First-principles data

- adsorbate-free Pd (111) facet, surface Pd atom (bonded to 9 Pd, and to I of the adsorbate; level with the adsorbate-free surface's top heavy atom; one of 6 alike) beside reacted SiH2I2 (split into SiH (on Pd), H (on Pd) and 2 × I (on Pd)), coverage 0.95 × 10¹⁴ cm⁻²: r2SCAN ΔSCF on r2SCAN+rVV10 geometries (remark: its lab check passed, but had no case like this; other products may be lower) Pd 3d5/2 core-level binding energy relative to EF (calibrated against one experimental peak) 335.11 eV, ΔBE(Pd 3d5/2) vs. the substrate peak 0.02 eV, Pd 3d5/2 CLS in the initial-state approximation, relative to the substrate peak -0.17 eV, Pd 3d5/2 XPS shift due to final-state effects, measured from the substrate's own peak 0.19 eV